spinel Rh2CoO4 by r2SCAN+U → calculated Eg^dir 1.28 eV
chalcopyrite-type FeCuSe2 by DFT-r2SCAN → E_f -0.36 eV/atom
NbCuCs2Se4 (space group Fddd) by DFT-PBE → E_f -1.00 eV/atom
Tl2PbHgTe4 (space group C222) by r2SCAN+rVV10 → shear modulus μ 7 GPa, Young's modulus (Y) 19 GPa
Al5Cs2F17 (space group Immm) by r2SCAN+rVV10 → E_f -3.76 eV/atom
BaCa2N2 (space group P-3m1) by r2SCANh → E_f -0.74 eV/atom
Na2H(OH) (space group Pma2) by DFT-PBE → density 1.47 g/cm^3, ΔE vs. competing phases 31 meV/atom, cohesive energy of the solid 2.80 eV/atom
MgMn2O4 (space group Imma) by DFT-PBE → E_f -1.95 eV/atom
Ta9C8O2 (space group R-3m) by r2SCAN+rVV10 → E_f -0.99 eV/atom
TlRbS2 (space group I-4m2) by r2SCAN+rVV10 → E_f -0.78 eV/atom
GaTiF6 (space group R-3) by DFT-r2SCAN → density 3.84 g/cm^3, cohesive energy of the solid 4.87 eV/atom
Ti2YCaO6 (space group Imm2) by DFT-r2SCAN → density 4.69 g/cm^3, ΔE vs. competing phases 35 meV/atom, cohesive energy of the solid 6.74 eV/atom, Fermi-level density of states 0.26 per eV per atom